* one indium atom replacing silicon 2.1 Å into CsCl-type RuSi from the (110) facet terminated by ruthenium and silicon: rev-vdW-DF2 height of In above the clean surface's top atoms -2.09 Å, displacement of In from the lattice site 0.01 Å, distance from In to the nearest Ru 2.59 Å, distance from In to the nearest Si 2.93 Å, Bader charge of In 0.66 e, largest displacement of a host atom 0.17 Å
* In in place of one Si atom in the top plane of the Si-terminated IrSi(011) surface, axes b < a < c: rev-vdW-DF2 height of In above the clean surface's top atoms 0.60 Å, displacement of In from the lattice site 0.61 Å, distance from In to the nearest Ir 2.71 Å, distance from In to the nearest Si 2.91 Å, Bader charge of In 0.57 e, largest displacement of a host atom 0.22 Å